Simulation summary

Within DFT (LDA), Be4OSe3 (P-43m) is found to have an incompressibility of 103 GPa.

Within DFT-PBEsol, Ca2ZnCd3Ga2Al2 (C2) is found to have an incompressibility of 60 GPa.

Within DFT-PBEsol, Mg2PbSeSnTe3 (Pm) is found to have an incompressibility of 35 GPa.

Within MACE-MPA-0 (machine-learned potential), Cu2MgSeSiTe3 (Cm) is found to have an incompressibility of 48 GPa.

Within DFT-r2SCAN, CGeSi4 (Imm2) is found to have an incompressibility of 113 GPa.

Within MACE-MPA-0 (machine-learned potential), BiK3O9Ta2 (P-3m1) is found to have an incompressibility of 141 GPa.

Co2GeLi (Fm-3m) was studied in DFT-PBEsol, where its incompressibility equals 174 GPa.

CaCdNaSb (F-43m) was studied in DFT-PBEsol, where its incompressibility equals 34 GPa.

Within DFT-HSE06, Ta2VB4 (Immm) is found to have an incompressibility of 305 GPa.

SrCaAu2Ga2 (P-3m1) was studied in SevenNet-0 (machine-learned potential), where its incompressibility equals 47 GPa.

Within SevenNet-0 (machine-learned potential), Ca2SnSe4 (Pbam) is found to have an incompressibility of 32 GPa.

Within DFT-r2SCAN, Cs3RbPb4I12 (Pm) is found to have an incompressibility of 13 GPa.

Within DFT-PBEsol, Ta2W2Cu (C2/m) is found to have an incompressibility of 228 GPa.

Cd4ZnSe2Te3 (Imm2) was studied in DFT-PBEsol, where its incompressibility equals 47 GPa.

Within MACE-MPA-0 (machine-learned potential), Li2ZnSnSeTe3 (Cm) is found to have an incompressibility of 28 GPa.

Within DFT-PBEsol, GeNbPd (P-62m) is found to have an incompressibility of 198 GPa.